First-principles data

r²SCAN run on ScCrZn4 [F-43m] finished: volume = 15.3 Å³/atom
r²SCAN run on Hf6PtZn5 [Immm] finished: states at the Fermi level = 0.67 per eV per atom
r²SCAN run on NiRhPdAl [F-43m] finished: plasma frequency = 1.41 eV, rms Fermi velocity = 1.36 ×10⁵ m/s, resistivity times mean free path = 42.0 ×10⁻¹⁶ Ω m²
r²SCAN+rVV10 run on RbNaNbCl6 [P-31c] finished: mean Bader charge (Rb) = 0.89 e, mean Bader charge (Na) = 0.88 e, mean Bader charge (Nb) = 2.22 e, mean Bader charge (Cl) = -0.67 e
r²SCAN run on ordered Rb0.5Li0.5F [C2/c] finished: electron density of states mass = 0.55 m_e, effective density of conduction states at 300 K = 1e+19 per cm³, distance to the next conduction band = 1.84 eV, hole mass = 24 m_e, hole density of states mass = 32 m_e, effective density of valence states at 300 K = 4.5e+21 per cm³
r²SCAN+rVV10 run on CsAs2S4 [P-1] finished: nearest neighbours (S–S) = 2.10 Å, nearest neighbours (As–S) = 2.23 Å, nearest neighbours (Cs–S) = 3.39 Å
r²SCAN run on Ca2YIn9 [P4/mmm] finished: elastic constant (C11) = 77.6 GPa, elastic constant (C12) = 33.1 GPa, elastic constant (C13) = 32.0 GPa, elastic constant (C33) = 77.4 GPa, elastic constant (C44) = 29.4 GPa, elastic constant (C66) = 28.7 GPa
r²SCAN+rVV10 run on Rb3K4LiCl8 [C2/m] finished: electron density of states mass = 0.46 m_e, effective density of conduction states at 300 K = 7.9e+18 per cm³, distance to the next conduction band = 1.09 eV, hole mass = 4.2 m_e, hole density of states mass = 6.2 m_e, effective density of valence states at 300 K = 3.9e+20 per cm³
r²SCAN run on Ba3PdGa3 [Cmcm] finished: interband ε2 (0.5 eV) = 44, interband ε2 (0.75 eV) = 29, interband ε2 (1 eV) = 24, interband ε2 (1.25 eV) = 19, interband ε2 (1.5 eV) = 19, interband ε2 (2 eV) = 15
r²SCAN run on Y [R-3m] finished: resistivity times mean free path along worst axis = 33.6 ×10⁻¹⁶ Ω m²
r²SCAN run on EuMoO4F [P21/c] finished: magnetic moment = 0.86 μB/atom
r²SCAN run on Ti3Ga5 [Cmcm] finished: interband ε2 (0.5 eV) = 59, interband ε2 (0.75 eV) = 44, interband ε2 (1 eV) = 35, interband ε2 (1.25 eV) = 28, interband ε2 (1.5 eV) = 24, interband ε2 (2 eV) = 19
r²SCAN+rVV10 run on W2MoTe4Se2 [P-6m2] finished: states at Fermi level with spin-orbit coupling = 0.014 per eV per atom
r²SCAN run on Mg3Zr5 [Pmm2] finished: reflectance (450 nm) = 58 %, reflectance (550 nm) = 60 %, reflectance (633 nm) = 62 %, reflectance (650 nm) = 62 %
r²SCAN run on Sr2LuSbO6 [R-3] finished: field gradient Vzz (Sr) = 4.67 ×10²¹ V/m², field gradient's asymmetry (Sr) = 0.00, quadrupole coupling size (Sr) = 34.4 MHz, highest NQR line (Sr) = 5.74 MHz, field gradient Vzz (Lu) = 5.41 ×10²¹ V/m², field gradient's asymmetry (Lu) = 0.00
r²SCAN+rVV10 run on C10H13NO4 [P-1] finished: nearest neighbours (H–N) = 1.03 Å, nearest neighbours (C–H) = 1.08 Å, nearest neighbours (C–O) = 1.21 Å, nearest neighbours (C–N) = 1.33 Å, nearest neighbours (C–C) = 1.35 Å